Computed values

Al₃TaZr₄ [I4/mcm] by r²SCAN -> largest atom-resolved magnetic moment 0.36 μ_B, magnetization 0.00 T, absolute spin polarisation at the Fermi level 0.00 %, energy by which FM order is favored over the best competing order -11 meV per magnetic atom
(100) O₄Sn₂Ti surface [P4₂/mbc] by r2SCAN+rVV10 -> E_surf 0.48 J/m^2
CuF₆Pb [P1̄] by r²SCAN -> G-modulus 21 GPa, elastic modulus (E) 50 GPa
BaIr₂Ni [R3m] by r²SCAN -> G-modulus 37 GPa, elastic modulus (E) 98 GPa
U3Co2Ge7 [Cmmm] by r²SCAN -> formation energy per atom -0.40 eV per atom
P₂Sc₃ [Pnma] by r²SCAN -> formation energy per atom -1.41 eV per atom
gadolinium nickelate [Pnma] by r2SCAN+DMFT at 600 K -> share of the density of states projected onto magnetic ions at the poorer edge of that gap 0.00 %
double perovskite Ba₂CaO₆Te by derived from diffusion Monte Carlo on cohesion (with LDA's fixed nodes) and from the RPA on formation and cohesion (on r2SCAN's orbitals) -> amount by which the random phase approximation underestimates the cohesive energy 0.10 eV per atom
LaNb₂Os₂ [I4/mmm] by r2SCAN+rVV10 -> cell volume per atom 20.9 Å3/atom
(210) GeRa₂S₄ surface [Pnma] by r2SCAN+rVV10 -> E_surf 0.51 J/m^2
Ba₃N₃W [P6₃/m], ISPIN = 1 by r²SCAN -> cell volume per atom 24.6 Å3/atom
Ag₂BaMnO₈V₂ [P3̄], transition: Curie by HSE06 fit to orders -> T_C^MFA (HSE06 total-energy mapping) 3 K, paramagnetic Curie temperature θ_p by energy-mapping analysis with HSE06 3 K, spin-wave bandwidth (HSE06, total-energy mapping) 0.000 meV, spin-wave stiffness D from HSE06 energy mapping 1 meV Å²
(114) Al₄Li₃Rh surface [I4/mmm] by r²SCAN -> E_surf 1.08 J/m^2
icosahedral boron arsenide (B₆As), (022̄1)-oriented surface by r²SCAN (remark: may be polar) -> E_surf 2.73 J/m^2
(101̄0) Al₃Ca₃O₁₄SbSi₂ surface [P321] by r²SCAN -> valence band maximum below the vacuum level 6.70 eV
YCrO4 [I41/a] by r2SCAN+U -> density ρ 4.83 g/cc, E_hull (compound itself excluded from the hull) 10 meV atom⁻¹